Relaxed structures from a DFT study of C on Si's site near the interface of SiO2 on 4H-SiC(1-100)

They can include metastable forms and reference structures, such as a clean host or a free molecule. Learned potentials proposed many of the starting structures, and made any amorphous part.

A periodic cell (C80H4O69Si112), relaxed in r2SCAN:
265
Lattice="12.3112 0 0 0 10.0772 0 -0.1149 0.7693 25.09" pbc="T T T"
Si 7.621 5.156 0.198
Si 4.517 5.277 0.182
C 7.75 7.063 0.198
C 1.474 7.18 0.228
C 4.585 7.19 0.165
H 3.016 10.035 0.169
Si 1.468 5.289 0.311
Si 10.74 5.144 0.363
C 10.734 7.036 0.381
Si 6.08 2.692 1.133
Si 3.014 2.784 1.139
C 9.145 4.544 1.137
C 6.064 4.578 1.05
Si 3.036 7.768 1.132
Si 6.148 7.775 1.053
Si 9.172 2.7 1.225
Si 12.283 2.651 1.156
C 12.292 4.538 1.176
C 3.021 4.679 1.186
Si 9.199 7.763 1.197
Si 12.27 7.763 1.188
C 3.026 9.636 1.193
C 12.22 9.641 1.188
C 6.15 9.658 1.154
C 9.177 9.658 1.175
Si 1.483 0.202 2.043
Si 4.575 0.21 2.022
C 1.511 2.094 2.033
C 4.539 2.108 2.007
Si 7.647 0.197 2.087
Si 10.708 0.193 2.094
C 7.617 2.093 2.061
C 10.729 2.087 2.067
Si 6.093 5.228 2.877
Si 9.164 5.224 2.921
C 6.13 7.128 2.851
C 9.188 7.121 2.946
C 12.269 7.114 2.945
C 3.031 7.15 2.918
Si 12.267 5.212 2.952
Si 3.026 5.262 2.951
Si 1.492 2.722 3.819
Si 4.552 2.725 3.801
Si 7.631 2.721 3.825
Si 10.722 2.719 3.832
C 1.492 4.611 3.843
C 4.566 4.616 3.804
C 7.627 4.609 3.799
C 10.709 4.607 3.815
Si 10.727 7.748 3.837
Si 1.493 7.762 3.83
Si 4.581 7.767 3.785
Si 7.642 7.751 3.812
C 7.645 9.639 3.842
C 10.715 9.637 3.85
C 1.479 9.65 3.82
C 4.573 9.655 3.802
Si 3.025 0.203 4.702
Si 6.099 0.206 4.708
Si 9.18 0.201 4.731
Si 12.258 0.204 4.722
C 3.023 2.099 4.698
C 6.092 2.099 4.687
C 9.178 2.099 4.711
C 12.258 2.101 4.707
Si 1.481 5.248 5.621
Si 4.562 5.248 5.586
Si 7.634 5.248 5.585
Si 10.713 5.248 5.597
C 1.485 7.143 5.61
C 4.569 7.146 5.572
C 7.639 7.141 5.588
C 10.719 7.139 5.608
Si 3.015 2.732 6.473
Si 6.096 2.732 6.457
Si 9.18 2.734 6.488
Si 12.248 2.736 6.482
C 3.025 4.622 6.495
C 6.098 4.619 6.456
C 9.179 4.622 6.48
C 12.239 4.624 6.495
Si 3.03 7.766 6.49
Si 6.101 7.771 6.476
Si 9.177 7.77 6.488
Si 12.253 7.768 6.504
C 3.017 9.656 6.481
C 6.098 9.658 6.479
C 9.181 9.659 6.5
C 12.251 9.657 6.495
C 4.561 2.107 7.322
C 7.635 2.111 7.349
C 1.464 2.11 7.352
C 10.719 2.12 7.391
Si 1.475 10.293 7.378
Si 4.556 10.29 7.361
Si 7.636 10.295 7.367
Si 10.72 10.299 7.39
Si 6.088 5.256 8.23
C 6.106 7.15 8.246
Si 3.024 5.25 8.296
Si 9.18 5.262 8.265
Si 12.237 5.258 8.288
C 3.027 7.149 8.276
C 9.175 7.156 8.265
C 12.241 7.152 8.287
Si 1.457 2.746 9.123
Si 7.625 2.747 9.117
Si 4.555 2.751 9.076
C 7.627 4.633 9.091
Si 7.635 7.786 9.146
C 4.555 9.647 9.131
C 7.636 9.671 9.14
Si 10.717 2.755 9.18
C 1.448 4.633 9.156
C 4.591 4.638 9.156
C 10.7 4.645 9.217
Si 1.479 7.772 9.165
Si 4.581 7.762 9.158
Si 10.698 7.786 9.174
C 1.461 9.661 9.158
C 10.717 9.676 9.17
C 3.014 2.071 9.89
C 6.074 2.111 9.955
C 9.159 2.122 10.014
Si 3.016 10.277 10.011
Si 6.084 10.307 9.998
Si 9.171 10.318 10.027
C 12.256 2.143 10.1
Si 12.248 10.317 10.073
Si 7.61 5.279 10.835
C 1.483 7.171 10.949
C 7.637 7.181 10.933
Si 1.519 5.263 10.972
Si 4.568 5.25 11.016
Si 10.702 5.307 11.03
C 4.611 7.16 10.953
C 10.678 7.2 10.982
Si 3.003 2.808 11.563
Si 6.016 2.735 11.704
C 3.028 4.604 11.692
Si 9.164 2.738 11.782
C 6.181 4.601 11.845
C 9.094 4.616 11.769
Si 3.058 7.76 11.793
Si 6.12 7.849 11.828
Si 12.246 7.806 11.804
Si 9.139 7.859 11.846
C 3.013 9.643 11.818
C 6.082 9.728 11.774
C 9.164 9.738 11.816
Si -0.053 2.823 11.909
C 12.243 9.679 11.886
C 12.249 4.709 11.964
C 1.564 2.155 12.611
C 4.462 2.18 12.578
C 7.561 2.166 12.626
C 10.693 2.136 12.706
Si 1.508 10.349 12.658
Si 10.693 10.347 12.73
Si 4.535 10.369 12.668
Si 7.595 10.38 12.665
O 8.668 4.993 13.146
O 3.226 7.173 13.306
O 12.158 7.16 13.315
Si 7.114 4.497 13.487
O 6.355 7.534 13.463
O 8.962 7.608 13.489
Si 0.097 5.576 13.638
H 10.618 2.529 13.729
O 2.023 2.664 13.919
O 7.282 2.89 13.883
Si 3.661 2.993 14.042
H 4.576 9.9 14.071
O 7.585 9.76 14.186
O 1.537 5.461 14.338
Si 3.067 5.93 14.33
Si 7.639 8.13 14.3
O 10.668 9.848 14.335
O 1.549 10.012 14.28
O 3.957 4.563 14.413
O 6.55 5.179 14.819
O 11.433 5.12 14.877
O 4.112 2.169 15.363
O 3.415 6.7 15.718
O 0.147 8.425 15.836
Si 11.086 9.321 15.769
Si 1.21 9.669 15.775
O 7.722 7.824 15.893
O 12.125 0.558 16.427
O 11.316 3.027 16.432
Si 11.626 4.641 16.401
Si 6.468 4.918 16.405
Si 4.468 2.679 16.834
O 8.01 4.9 16.843
O 9.937 8.897 16.759
O 2.401 9.864 16.767
O 5.866 3.482 16.871
O 0.811 4.822 17.044
Si 4.325 7.083 16.963
O 4.724 8.691 16.954
O 5.637 6.143 17.072
O 3.371 3.781 17.321
Si 8.472 8.303 17.259
Si 12.064 1.963 17.367
O 10.565 5.363 17.381
Si 3.814 9.883 17.604
O 4.47 1.282 17.685
O 1.281 2.349 17.661
Si 1.864 3.876 17.853
Si 9.047 5.391 17.949
O 7.698 9.51 18.046
O 8.716 6.989 18.213
O 3.371 6.907 18.267
O 11.326 1.792 18.772
O 8.891 4.293 19.145
O 3.391 9.442 19.1
O 1.95 4.305 19.396
Si 3.408 7.879 19.563
O 9.595 9.72 19.618
Si 8.008 10.115 19.562
O 7.89 1.704 19.815
O 4.852 7.632 20.225
Si 8.615 3.162 20.3
O 11.682 8.041 20.313
Si 11.421 1.998 20.403
O 2.082 7.586 20.412
O 7.03 9.226 20.552
Si 10.692 9.277 20.728
O 10.039 2.666 20.881
O 0.3 2.973 20.875
Si 1.272 4.271 20.859
O 0.438 5.66 21.043
O 11.615 10.589 21.009
Si 0.629 7.276 21.051
Si 6.137 7.962 21.142
O 6.976 6.575 21.275
O 7.929 4.084 21.481
O 9.694 8.928 21.935
O 2.452 4.079 21.972
Si 7.874 5.567 22.193
O 9.291 6.386 22.364
O 0.629 7.873 22.539
O 5.5 8.258 22.587
Si 9.395 7.86 23.08
O 2.929 8.945 23.101
Si 2.742 4.49 23.513
Si 1.393 8.775 23.633
Si 4.462 8.904 23.626
O 7.356 5.41 23.729
O 0.745 10.287 23.668
O 4.966 10.469 23.714
O 4.088 5.409 23.759
O 7.633 0.895 23.853
O 10.477 0.871 23.878
O 1.453 5.412 23.899
O 8.009 8.214 23.89
H 10.685 5.493 24.045
O 10.668 8.123 24.05
Si 6.154 1.111 24.549
Si 11.969 1.031 24.56
Si 9.055 1.207 24.6
O 2.849 3.247 24.583
O 5.936 2.721 24.74
O -0.103 2.652 24.76
O 9.066 2.83 24.809

A periodic cell (C161H8O138Si223), relaxed in HSE06:
530
Lattice="12.3112 10.0772 0 -12.3112 10.0772 0 -0.1149 0.7693 25.09" pbc="T T T"
Si -4.681 5.168 0.197
Si 4.53 5.277 0.179
C -4.537 7.073 0.212
C 7.765 7.074 0.204
C -7.691 7.194 0.157
C 4.616 7.192 0.152
H -9.264 10.031 0.189
H 3.045 10.029 0.186
Si -4.689 15.244 0.18
Si 4.533 15.356 0.179
C 1.5 17.263 0.248
Si 1.483 5.293 0.329
C 1.495 7.183 0.251
Si 1.485 15.373 0.324
Si -1.558 5.145 0.371
C -1.561 7.036 0.38
Si -1.561 15.222 0.359
C -1.568 17.114 0.368
Si 3.033 2.785 1.131
C -3.155 4.542 1.144
Si -9.243 7.762 1.137
Si -6.136 7.771 1.065
Si 3.066 7.761 1.135
Si 6.17 7.769 1.063
Si 3.032 12.864 1.126
C -3.159 14.619 1.132
C -6.232 14.654 1.056
C 6.08 14.653 1.06
Si -0.009 2.649 1.176
Si -3.119 2.697 1.244
C -0.005 4.536 1.191
C 3.04 4.678 1.194
Si -3.089 7.756 1.214
Si -0.024 7.759 1.198
Si 9.219 7.755 1.206
C -9.258 9.63 1.212
C -0.07 9.638 1.213
C 3.051 9.63 1.21
C -6.135 9.655 1.179
C -3.113 9.652 1.202
C 6.176 9.653 1.174
C 9.2 9.652 1.197
Si -0.011 12.726 1.172
Si -6.208 12.769 1.153
Si -3.122 12.774 1.241
Si 6.103 12.767 1.15
C -0.007 14.613 1.182
C 3.041 14.757 1.192
Si -0.026 17.837 1.185
C -0.068 19.716 1.21
C 1.537 2.086 2.042
Si -7.71 10.28 2.036
Si 4.6 10.28 2.033
C -7.755 12.179 2.013
C 1.536 12.165 2.039
C 4.555 12.179 2.011
C -1.561 2.08 2.086
Si -10.803 10.27 2.054
Si -4.639 10.267 2.108
Si -1.581 10.263 2.113
Si 1.507 10.271 2.054
Si 7.672 10.266 2.103
Si 10.731 10.262 2.11
C -4.672 12.163 2.081
C -1.563 12.158 2.085
C 7.639 12.162 2.079
Si -6.195 5.216 2.882
Si -3.125 5.211 2.928
Si 6.116 5.217 2.879
C -6.154 7.116 2.862
C 3.062 7.138 2.924
C 6.154 7.116 2.861
Si -3.128 15.288 2.919
C -0.02 17.178 2.946
C 3.063 17.215 2.925
Si -0.022 5.2 2.961
Si 3.052 5.251 2.956
C -3.095 7.107 2.962
C -0.018 7.101 2.955
Si -0.024 15.278 2.954
Si 3.052 15.328 2.955
C -3.099 17.184 2.955
Si -1.563 2.703 3.844
Si 1.521 2.706 3.823
C -4.662 4.593 3.81
C -1.578 4.59 3.826
C 1.519 4.596 3.85
C 4.593 4.6 3.81
Si -4.64 7.734 3.821
Si -1.555 7.731 3.848
Si 1.522 7.746 3.832
Si 7.669 7.734 3.818
Si -7.7 7.751 3.79
Si 4.61 7.752 3.79
C -10.804 9.633 3.831
C -7.708 9.64 3.815
C 1.508 9.635 3.832
C 4.601 9.64 3.814
Si -7.734 12.786 3.804
Si -4.653 12.783 3.839
Si -1.563 12.78 3.844
Si 1.52 12.783 3.822
Si 4.575 12.786 3.804
Si 7.657 12.782 3.838
C -4.662 14.671 3.807
C -1.579 14.668 3.82
C 1.517 14.673 3.846
C 4.591 14.677 3.812
Si -1.558 17.807 3.841
Si 1.52 17.823 3.828
C -4.635 9.623 3.861
C -1.567 9.62 3.867
C 7.673 9.623 3.857
C 10.742 9.619 3.863
Si -0.024 0.183 4.728
C -0.023 2.08 4.715
Si -9.256 10.26 4.705
Si -6.18 10.263 4.717
Si -3.1 10.258 4.745
Si -0.023 10.261 4.732
Si 3.054 10.261 4.708
Si 6.128 10.263 4.717
Si 9.209 10.258 4.74
C -9.26 12.156 4.704
C -6.193 12.157 4.696
C -3.104 12.156 4.725
C -0.023 12.158 4.716
C 3.049 12.157 4.706
C 6.116 12.157 4.697
C 9.205 12.155 4.723
Si -4.648 5.225 5.593
Si -1.57 5.224 5.603
Si 1.512 5.225 5.622
Si 4.595 5.226 5.587
C -7.707 7.122 5.577
C -4.637 7.116 5.597
C -1.558 7.114 5.619
C 1.519 7.119 5.613
C 4.603 7.123 5.577
C 7.672 7.117 5.594
Si -4.647 15.302 5.589
Si -1.57 15.301 5.599
Si 1.51 15.302 5.62
Si 4.593 15.303 5.588
C -1.56 17.191 5.612
C 1.517 17.196 5.611
Si -0.031 2.705 6.486
C -3.103 4.594 6.487
C -0.038 4.595 6.501
C 3.059 4.594 6.497
Si -6.172 7.743 6.478
Si -3.097 7.742 6.496
Si -0.023 7.74 6.509
Si 3.064 7.74 6.488
Si 6.137 7.744 6.477
C -9.258 9.628 6.483
C -6.173 9.63 6.487
C -3.09 9.631 6.514
C -0.022 9.629 6.507
C 3.051 9.629 6.487
C 6.133 9.632 6.489
C 9.217 9.63 6.508
Si -9.263 12.78 6.473
Si -6.182 12.78 6.462
Si -3.096 12.781 6.497
Si -0.03 12.782 6.489
Si 3.046 12.78 6.476
Si 6.127 12.779 6.464
Si 9.213 12.781 6.495
C -6.186 14.668 6.467
C -3.102 14.671 6.485
C -0.039 14.671 6.5
C 3.057 14.671 6.498
C 6.124 14.667 6.47
Si -3.099 17.819 6.492
Si -0.026 17.817 6.504
Si 3.064 17.817 6.486
C -0.026 19.705 6.5
C -7.717 12.152 7.327
C 4.59 12.153 7.332
C -1.557 2.086 7.396
C 1.501 2.077 7.356
Si -10.8 10.26 7.375
Si -7.716 10.257 7.357
Si -4.633 10.262 7.376
Si -1.551 10.265 7.406
Si 1.513 10.259 7.386
Si 4.59 10.258 7.365
Si 7.675 10.263 7.374
Si 10.755 10.264 7.397
C -4.642 12.156 7.355
C -1.555 12.164 7.402
C 1.501 12.154 7.363
C 7.667 12.156 7.354
C -6.162 7.114 8.247
C 6.148 7.116 8.246
Si -6.184 15.301 8.234
Si 6.126 15.299 8.239
Si -3.099 5.227 8.266
Si -0.046 5.224 8.284
Si 3.059 5.221 8.282
C -3.093 7.12 8.271
C -0.029 7.117 8.292
C 3.067 7.115 8.274
Si -3.098 15.303 8.264
Si -0.047 15.3 8.283
Si 3.057 15.297 8.285
C -3.096 17.196 8.268
C -0.034 17.193 8.288
C 3.067 17.191 8.273
Si 1.491 2.695 9.122
C -4.652 4.594 9.101
C 1.494 4.585 9.146
Si -7.682 7.728 9.146
Si 4.626 7.73 9.146
C -7.708 9.612 9.123
C -4.622 9.632 9.147
C 4.596 9.614 9.134
C 7.685 9.633 9.144
Si -7.712 12.779 9.078
Si -4.642 12.784 9.122
Si 1.49 12.769 9.132
Si 4.594 12.778 9.085
Si 7.667 12.784 9.121
C -4.651 14.671 9.097
C 1.492 14.66 9.149
Si -1.555 2.711 9.183
C -1.581 4.603 9.213
C 4.614 4.591 9.165
Si -4.63 7.747 9.151
Si -1.571 7.747 9.184
Si 1.521 7.738 9.162
Si 7.68 7.747 9.15
C -10.805 9.626 9.153
C -1.541 9.637 9.188
C 1.51 9.624 9.168
C 10.761 9.635 9.174
Si -1.553 12.787 9.191
C -1.58 14.679 9.213
C 4.611 14.668 9.172
Si -1.577 17.822 9.183
Si 1.517 17.816 9.152
C -9.254 12.119 9.902
C 3.054 12.117 9.917
Si -9.246 10.224 10.003
Si 3.06 10.22 10.035
Si -6.175 10.26 9.994
Si -3.085 10.275 10.048
Si 6.133 10.264 9.993
Si 9.222 10.274 10.043
C -6.196 12.144 9.956
C 6.114 12.147 9.955
C -3.111 12.157 10.022
C 9.2 12.157 10.017
C -0.01 2.094 10.1
Si -0.006 10.265 10.106
C -0.008 12.169 10.116
Si -0.018 20.344 10.081
Si -4.659 5.234 10.848
Si -4.659 15.31 10.842
Si 1.488 5.231 10.912
C -7.637 7.11 10.934
C -4.621 7.133 10.933
C 1.528 7.121 10.94
C 4.671 7.112 10.93
C 7.686 7.133 10.932
Si 1.482 15.307 10.915
C 1.521 17.199 10.928
Si 4.654 5.218 10.975
Si -1.59 5.256 11.02
C -1.588 7.149 10.985
Si -1.591 15.329 11.02
Si 4.649 15.292 10.984
C -1.597 17.224 10.989
Si -9.271 12.771 11.596
Si 3.031 12.762 11.614
C 3.039 4.58 11.729
Si -6.238 12.752 11.707
Si 6.074 12.755 11.706
C 3.028 14.657 11.742
C -3.189 4.567 11.789
Si 3.121 7.688 11.788
Si -6.12 7.799 11.837
Si -0.023 7.753 11.817
Si 6.182 7.806 11.825
C -9.232 9.566 11.784
C 3.077 9.56 11.835
C -6.163 9.673 11.762
C -3.078 9.699 11.836
C 6.145 9.68 11.756
C 9.229 9.696 11.831
Si -3.099 12.762 11.794
Si 9.214 12.765 11.787
C -3.191 14.641 11.784
Si -0.028 17.835 11.805
Si 3.113 17.772 11.765
Si -0.008 2.749 11.912
C -0.038 4.643 11.917
Si -3.12 7.821 11.856
C 0.004 9.617 11.914
Si -0.005 12.818 11.932
C -6.102 14.626 11.851
C 6.21 14.628 11.861
C -0.041 14.718 11.926
Si -3.133 17.897 11.869
C -0.014 19.7 11.878
C 1.619 2.05 12.637
Si -7.714 10.274 12.64
C -7.792 12.161 12.575
C -4.706 12.201 12.637
C 4.522 12.17 12.581
C 7.609 12.199 12.626
C -1.57 2.088 12.702
Si -10.737 10.223 12.677
Si -4.653 10.333 12.669
Si 4.606 10.28 12.662
Si 7.657 10.335 12.658
C 1.619 12.107 12.683
C -1.574 12.161 12.713
Si 1.582 10.189 12.785
Si -1.533 10.29 12.794
Si 10.769 10.295 12.784
O -3.617 4.937 13.144
O -3.619 15.023 13.135
O 3.307 6.903 13.231
O 3.275 17.006 13.22
O -0.083 7.084 13.31
O -0.081 17.174 13.304
Si 2.994 5.318 13.433
Si 2.978 15.42 13.44
O -5.882 7.492 13.464
O 6.392 7.511 13.451
O -3.296 7.563 13.483
Si -5.16 14.532 13.518
Si 7.156 14.517 13.532
O -3.336 17.649 13.5
Si 0.089 5.492 13.606
Si 0.076 15.579 13.611
H -1.633 2.477 13.726
H -1.639 12.549 13.738
O 2.125 2.523 13.917
O 2.136 12.639 13.934
O -5.001 12.92 13.872
O 7.319 12.902 13.868
H -7.678 9.825 14.046
H 4.667 9.846 14.07
Si -8.546 12.843 14.104
Si 3.778 12.883 14.1
O 1.572 5.239 14.181
O -10.577 9.738 14.213
O -4.675 9.719 14.18
O 7.619 9.735 14.174
O 1.558 15.335 14.193
O 4.01 4.388 14.3
Si -4.599 8.093 14.322
Si 7.661 8.11 14.323
O 1.775 9.703 14.338
O 4.013 14.507 14.302
O -1.432 9.844 14.37
O 10.835 9.853 14.362
O -0.917 5.049 14.785
O -0.941 15.151 14.786
O -5.655 5.079 14.898
O -5.662 15.219 14.859
O -8.121 12.162 15.479
O 4.209 12.215 15.475
O 2.605 8.001 15.622
C 1.756 9.104 15.6
O 2.803 17.852 15.733
Si 1.767 19.103 15.657
O -4.522 7.816 15.909
O 7.645 7.846 15.917
O 0.473 8.645 15.871
Si -0.976 9.43 15.87
O 0.246 18.615 15.945
Si -1.119 19.495 15.885
O 4.889 6.501 16.231
Si -1.005 4.638 16.343
Si -1.074 14.747 16.345
Si -6.336 15.35 16.321
O -1.29 3.049 16.425
O -7.231 6.458 16.423
O -1.326 13.151 16.432
Si 6.077 15.257 16.402
O 2.132 10.077 16.526
O -2.159 8.597 16.588
O -2.356 18.752 16.573
Si 3.837 7.646 16.669
O -10.027 10.122 16.746
Si -8.315 7.569 16.819
O -0.764 10.695 16.82
O 11.512 10.669 16.835
Si -8.156 12.951 16.893
Si 4.097 12.989 16.891
O -6.92 13.964 16.914
O -2.259 5.373 17.016
O 4.506 9.12 16.953
O 5.4 13.914 17.008
O 2.864 14.031 17.025
O -2.377 15.461 16.962
O 2.883 3.851 17.058
O -7.68 9.068 17.081
O 0.389 4.911 17.157
Si -3.646 8.34 17.206
Si 8.51 8.371 17.223
O 0.312 15.034 17.18
O -4.958 5.316 17.336
O -5.108 15.55 17.32
Si -0.635 2.019 17.485
Si -0.618 12.125 17.462
Si 3.414 10.188 17.562
Si -8.717 10.187 17.71
O 0.923 12.542 17.691
O 0.905 2.416 17.759
Si 1.49 3.923 17.847
Si 1.465 14.064 17.82
O -4.4 9.631 17.906
O 7.784 9.657 17.948
O -8.141 11.692 17.919
O 3.936 11.695 17.86
Si -3.529 5.523 18.002
Si -3.646 15.635 17.958
O 3.192 7.161 18.08
O 3.267 17.223 18.207
O -3.537 7.135 18.319
O -3.612 17.239 18.319
O -1.321 2.157 18.932
O -1.276 12.236 18.922
O 3.022 9.611 19.027
O -3.434 4.365 19.148
O -3.552 14.44 19.068
O -9.103 9.633 19.183
O 1.803 4.347 19.372
Si 3.274 8.057 19.435
O 1.78 14.447 19.357
Si -8.978 8.053 19.549
Si -4.27 10.204 19.456
Si 7.998 10.218 19.491
O -2.706 9.812 19.65
O 9.566 9.804 19.639
O -4.437 11.862 19.742
O 7.867 11.876 19.781
O 4.766 7.869 20.033
O -7.512 7.788 20.16
Si -3.808 13.347 20.269
Si 8.536 13.338 20.317
O 2.079 7.619 20.404
O -0.6 8.213 20.371
O -5.302 9.312 20.397
O 6.98 9.326 20.441
O 2.066 17.74 20.443
O -0.632 18.272 20.369
Si -1.058 2.187 20.531
Si -1.057 12.286 20.524
Si -1.632 9.413 20.777
Si -1.66 19.48 20.761
Si 1.194 4.36 20.869
Si 1.194 14.452 20.864
O 0.17 3.117 21
O 0.394 5.766 21.048
Si 6.043 8.088 21.003
O 11.512 10.75 21.05
O -2.443 12.935 21.042
O 0.169 13.212 21.006
O -2.433 2.809 21.105
Si 0.626 7.371 21.056
Si -6.203 8.091 21.05
O -0.805 10.781 21.076
O 0.397 15.857 21.057
Si 0.608 17.463 21.07
O -5.383 6.701 21.248
O 6.851 6.685 21.205
O -4.572 14.286 21.395
O 7.763 14.28 21.429
O 2.42 14.245 21.94
O 2.414 4.154 21.952
O -2.624 8.985 21.97
O 9.662 9.006 21.966
Si -4.57 15.75 22.131
Si -4.522 5.665 22.166
O -3.136 16.54 22.314
O -3.08 6.436 22.358
O -6.803 8.401 22.514
O 5.416 8.351 22.462
O 0.664 7.899 22.569
O 0.634 17.999 22.58
Si -2.929 7.893 23.085
O -9.364 8.978 23.131
O 2.93 9.011 23.15
Si -2.971 17.982 23.069
Si 2.732 4.511 23.5
Si 2.736 14.595 23.492
Si -7.825 8.944 23.619
Si 4.473 8.937 23.61
O -5 5.482 23.719
Si 1.406 8.799 23.662
O -11.534 10.313 23.708
O 0.75 10.301 23.702
O 4.997 10.486 23.744
O -5.021 15.567 23.697
Si 1.419 18.881 23.659
O 4.082 5.42 23.762
O -7.346 10.508 23.767
O 4.088 15.501 23.76
O 1.45 5.421 23.923
O -4.297 8.242 23.932
O 7.973 8.25 23.919
O -1.822 10.946 23.92
O 10.503 10.948 23.918
O -4.663 10.976 23.886
O 7.661 10.984 23.882
O 1.456 15.505 23.916
H -1.623 5.5 24.05
H -1.63 15.579 24.036
O -1.652 8.107 24.064
O -1.693 18.18 24.051
Si -0.32 1.042 24.587
O 2.856 3.267 24.575
Si -0.333 11.114 24.587
Si -6.135 11.199 24.579
Si 6.186 11.194 24.573
Si -3.242 11.283 24.628
Si 9.081 11.288 24.625
O 2.856 13.35 24.569
O -0.088 2.658 24.787
O -0.094 12.73 24.786
O -6.344 12.806 24.766
O 5.965 12.8 24.764
O -3.23 12.903 24.834
O 9.091 12.907 24.834
